HfMn8Al3 in P3m1, indium replacing aluminum (In_Al) (next to 3 Al, 1 Hf and 12 Mn), 1 of 9 replaced by r2SCAN+rVV10 (remark: doubtful: the cells may be in different spin or electronic states, so their differences needn't come from the stated change) → density of states within about 0.4 eV of the Fermi energy 0.668 states/eV per atom, DOS spin polarization near E_F -28.55 %, net spin magnetisation per cell 83.72 μB, maximum local spin moment 3.838 μB
TiNb4 in I4/m by r2SCAN+SOC → density of states within about 0.4 eV of the Fermi energy 1.410 states/eV per atom
CaCu6Al6 in C2/m, neutral Al vacancy (site 2 of 3), 26-atom cell by GGA-PBEsol → density of states within about 0.4 eV of the Fermi energy 0.353 states/eV per atom
2H-niobium diselenide, gallium replacing niobium (Ga_Nb), 1 of 8 replaced by v2-sregTM → density of states within about 0.4 eV of the Fermi energy 0.496 states/eV per atom